Task: estimate the RPBE on rescaled rev-vdW-DF2 geometries result for the Si-terminated (112) slab of tetragonal MoSi$_2$ with Sb substituted at one Si site 4.4 Å below the surface (remark: the same calculation in rev-vdW-DF2 missed its lab check on pure metals).
Answer: E$_{subst}$ for Sb replacing Si, with μ(Sb) = E(SbH$_3$, gas) − (3/2)E(H$_2$, gas) and μ(Si) = E(solid Si) per atom 0.83 eV